formula; system; method; remark; vertical level above valence band of GaN (charge -1 to -2) [eV]; relaxation energy after the vertical transition (charge -1 to -2) [eV]; vertical level above valence band of GaN (charge -2 to -1) [eV]; relaxation energy after the vertical transition (charge -2 to -1) [eV]; mass-weighted displacement ΔQ between the charge states (-1/-2) [amu^½ Å]
near-interface interstitial O atom in the Al2SiO5-on-GaN(0001) stack; 0.0 Å into the amorphous Al2SiO5 from interface 2, the N face, (000-1), of GaN against Al2SiO5, bonded to 1 Al + 3 Ga at charge +2, bonded to 1 Ga + 2 Si at charge -2; HSE06; "one site in one model; a metastable level; this method missed its lab check; includes rebonding"; 3.80; 1.52; 1.09; 1.19; 5.8